DFT results

C40 Si2Ta(11-20) surface | r2SCAN+rVV10 | work function φ 4.36 eV; vs measured: Si2Ta (P6222): work function 4.71 eV (298 K)